Computed values

| Formula | Space group | Method | Result |
|---|---|---|---|
| Ni8AlGe2 | No. 12 | r²SCAN | Ni 3d PDOS at E_F (states/eV/Ni atom) 0.81; Al 3p PDOS at E_F (states/eV/Al atom) 0.23; Ge 4s PDOS at E_F (states/eV/Ge atom) 0.091; Ge 4p PDOS at E_F (states/eV/Ge atom) 0.30 |
| Ni3Pt | No. 63 | r²SCAN | Ni 3d PDOS at E_F (states/eV/Ni atom) 1.17; Pt 5d PDOS at E_F (states/eV/Pt atom) 0.57 |